Calculated properties

Calculations on Cd<sub>2</sub>Si<sub>2</sub>AsP<sub>3</sub> [C2, No. 5] with HSE06 hybrid DFT yield a calculated lowest direct band-gap energy E<sub>dir</sub> of 1.919 eV.
With HSE06 hybrid DFT, we obtain for YAgSn2S4 [P2/m] a calculated lowest direct band-gap energy E<sub>dir</sub> of 1.341 eV.